Computed values

Crystal; Symmetry; Functional; Calculated band gap [eV]
SrCaHf2N4; P4mm, #99; DFT-LDA; 1.56